At the DFT (r2SCAN) level, a W dopant on a Hf site in zircon-type hafnium orthosilicate (remark: this charge state isn't settled) shows a distance between W and its nearest neighbor O in the -4 charge state of 2.09 angstrom and a magnitude of the W displacement from its lattice site for defect charge -4 of 0.72 angstrom.